Simulation summary

HSE06 gives the Ge(Al)-Hf(Al) complex in wurtzite aluminium nitride (charge -1, spin 1/2, about Cs symmetry, nucleus: Al with 4 N at 1.88 to 1.90 Å, 5.3 Å from the atom with the most spin, mean of 2 alike) (remark: the isotropic part lacks core polarization) an isotropic ²⁷Al hyperfine coupling a of 9.98 MHz and an axial ²⁷Al hyperfine coupling b (A∥ = a + 2b) of 0.73 MHz.